Computed values

Within r2SCAN+SOC, valence-band holes in orthorhombic ScNbPt2Sn2 intermetallic in Pmn21, no. 31 (remark: The undoped crystal's own electrons and holes change the coefficient by 10 μV/K or more up to 10¹⁸ per cm³ at 600 K and up to 10¹⁹ at 900 K, and the second set's often at heavier doping and lower temperature too. Those values, of which some even have their sign reversed, hang on the gap, and on giving electrons and holes the same relaxation time. HSE06 gives these bands a gap of 0.88 eV) is found to have a Seebeck coefficient (1e+18 cm⁻³ doping, 300 K) of 548 μV K⁻¹, a Seebeck coefficient (1e+19 cm⁻³ doping, 300 K) of 350 μV K⁻¹, a Seebeck coefficient (1e+20 cm⁻³ doping, 300 K) of 158 μV K⁻¹ and a Seebeck coefficient (1e+21 cm⁻³ doping, 300 K) of 30 μV K⁻¹.
Within HSE06+SOC, electrons in Bi(HSeO3)(SeO3) in Cmc21 is found to have a Seebeck coefficient (1e+18 cm⁻³ doping, 300 K) of -537 μV K⁻¹, a Seebeck coefficient (1e+19 cm⁻³ doping, 300 K) of -340 μV K⁻¹, a Seebeck coefficient (1e+20 cm⁻³ doping, 300 K) of -158 μV K⁻¹ and a Seebeck coefficient (1e+21 cm⁻³ doping, 300 K) of -43 μV K⁻¹.